First-principles data

At the r2SCAN level, an O atom (bonded to 1 Ga and 2 Zn; 3.79 Å from the defect) at an O vacancy holding one H (charge +1; as H on metal; the missing O was bonded to 2 Ga and 1 Zn; nearest metals Ga at 1.7 Å, Ga at 1.7 Å, Zn at 2.6 Å, Ga at 3.5 Å and Zn at 3.5 Å) in a-InGaZnO (In:Ga:Zn = 2:3:1) (remark: such values missed their lab check; a learned potential made the glass; includes a lasting rearrangement of the glass) shows a quadrupole coupling C_Q of ¹⁷O of -2.95 MHz and a field-gradient asymmetry η of 0.65.